| Compound | Space group | Functional | Reflectance (450 nm) [%] | Reflectance (550 nm) [%] | Reflectance (633 nm) [%] | Reflectance (650 nm) [%] |
|---|---|---|---|---|---|---|
| La3Rh2Si3 | Cmcm | r²SCAN | 43 | 47 | 48 | 49 |
| ordered Mg0.5Zn0.5Rh | Fm-3m, no. 225 | r²SCAN | 50 | 46 | 48 | 51 |
| YSc2Pd9 | P4/mmm | r²SCAN | 66 | 57 | 50 | 48 |
| NdSbTe | P4/nmm, no. 129 | r2SCAN+rVV10 | 40 | 28 | 35 | 37 |
| AgCu3 | C2/c, no. 15 | r²SCAN | 56 | 67 | 75 | 78 |
| Pt4Cu3Ga | P4/mmm | r²SCAN | 52 | 59 | 64 | 64 |
| CuRu3Ti4 | Pmmm, no. 47 | r²SCAN | 57 | 54 | 52 | 52 |
| Al3InAu2Ca2 | Cm, no. 8 | r²SCAN | 59 | 53 | 55 | 55 |